monoclinic ordered Na₀.₅Li₁.₅BF₅ (space group C2/m, monoclinic) (+1% biaxial strain parallel to (001), zero out-of-plane strain) was studied in DFT (PBEsol), where its min. optical phonon freq. at Γ (imag. as negative) equals -71.34 cm-1.
Within DFT (PBEsol), BaPd2Au4 (space group I4/mmm) is found to have a min. optical phonon freq. at Γ (imag. as negative) of 47.91 cm-1, a phonon-limited in-plane resistivity ρab at 300 K of 13.37 μΩ·cm, a c-axis electron-phonon resistivity at 300 K of 31.13 μΩ·cm, an EPC constant λ of 0.167 and an average distance an electron travels between collisions at 300 K of 17.36 nm.
Within DFT (r2SCAN), tetragonal ordered Sc₀.₅Al₀.₅N (space group P4/nmm, tetragonal) (at 1.5 GPa) is found to have a min. optical phonon freq. at Γ (imag. as negative) of 113.7 cm-1.
Within hybrid DFT (HSE06), hexagonal intermetallic Pt₅Al (space group P6̄2m, hexagonal) is found to have a min. optical phonon freq. at Γ (imag. as negative) of 66.74 cm-1.
Within DFT (PBEsol), ZrZnGa2 (space group P4/mmm) is found to have a min. optical phonon freq. at Γ (imag. as negative) of 122.3 cm-1.
1T-HfSe₂ (space group P3̄m1, trigonal) (at 3 GPa) was studied in r2SCAN+D3(BJ), where its min. optical phonon freq. at Γ (imag. as negative) equals 113.2 cm-1.
CsCl-type PdIn ((111) biaxial strain, ε = +1%) was studied in DFT (r2SCAN), where its min. optical phonon freq. at Γ (imag. as negative) equals 129.5 cm-1.
Within r2SCAN+D3(BJ), NbOClBr2 (space group C2) (-2.4% uniaxial strain along [100]) is found to have a min. optical phonon freq. at Γ (imag. as negative) of 41.48 cm-1.
Within DFT (PBEsol), ScSn2TaO6 (space group Amm2) is found to have a min. optical phonon freq. at Γ (imag. as negative) of 63.06 cm-1, an average ε∞ of 6.164, an average κL at 300 K of 2.014 W/(m·K), an average κL at 300 K (isotopically pure) of 2.023 W/(m·K) and a n∞ (orientational average) of 2.483.
KZrPO5 (space group C2/c) (on the lattice of AgZrPO5) was studied in DFT (PBEsol), where its min. optical phonon freq. at Γ (imag. as negative) equals -32.00 cm-1, its average ε∞ equals 3.487 and its n∞ (orientational average) equals 1.867.
Within GFN1-xTB (tight binding), rhombohedral ordered Si₀.₅Ge₀.₅ (space group R3̄m, rhombohedral) is found to have a min. optical phonon freq. at Γ (imag. as negative) of 48.44 cm-1.
rhombohedral Ba₂LaTaO₆ (barium lanthanum tantalum oxide) (space group R3̄, rhombohedral) ((0001) biaxial strain, ε = -3%) was studied in DFT (PBEsol), where its min. optical phonon freq. at Γ (imag. as negative) equals -71.11 cm-1, its average ε∞ equals 4.727, its n∞ (orientational average) equals 2.174 and its birefringence (ne − no) equals -0.026.
rhombohedral ordered BiSbS₁.₅Te₁.₅ (space group R3̄m, rhombohedral) was studied in PET-MAD-S 1.6+D3(BJ) (machine-learned potential), where its min. optical phonon freq. at Γ (imag. as negative) equals 17.89 cm-1.
Within hybrid DFT (HSE06), LaY2LuO6 (space group P3m1) is found to have a min. optical phonon freq. at Γ (imag. as negative) of 66.60 cm-1.
cristobalite-like GeSe₂ (space group I4̄2d, tetragonal) was studied in DFT (PBEsol), where its min. optical phonon freq. at Γ (imag. as negative) equals 47.13 cm-1, its average κL at 300 K equals 1.947 W/(m·K), its in-plane (⊥ c) lattice thermal conductivity at 300 K equals 1.630 W/(m·K), its κL along the c axis at 300 K equals 2.582 W/(m·K) and its average κL at 300 K (isotopically pure) equals 1.991 W/(m·K).
InAl3P3Sb (space group R3m) was studied in DFT (LDA), where its min. optical phonon freq. at Γ (imag. as negative) equals 46.85 cm-1.